cubic GaSc₃ [Pm-3m, No. 221] was studied in DFT-r2SCAN, where its average DOS within approximately ±0.2 eV of the Fermi level equals 1.663 states/eV per atom, its ⟨v_F⟩ equals 2.023 10⁵ m/s, its polycrystalline shear modulus in the Voigt-Reuss-Hill approximation equals 36.35 GPa, its aggregate Young's modulus Y (VRH) equals 92.07 GPa, its stiffness matrix element C11 equals 102.2 GPa and its stiffness matrix element C12 equals 47.49 GPa.
Within DFT-PBEsol, Ni7Ge [P-6m2] (+3.6% biaxial strain in the (0001) plane) is found to have an average DOS within approximately ±0.2 eV of the Fermi level of 1.589 states/eV per atom, a spin polarization near E_F of -64.84 %, a maximum local spin moment of 0.630 μB, a strain energy of 29.63 meV per atom and a direction-averaged in-plane stress σ_ip (positive for tension) of 11.34 GPa.
Within DFT-PBEsol, tetragonal AuAgNi₆ [P4/mmm, No. 123] (nonmagnetic calculation) is found to have an average DOS within approximately ±0.2 eV of the Fermi level of 2.432 states/eV per atom and a total energy relative to the FM-initialised calculation of 33.11 meV per Ni atom.
Within rMS-RPBEl, Ti5VSn2O2 [Amm2] is found to have an average DOS within approximately ±0.2 eV of the Fermi level of 0.647 states/eV per atom.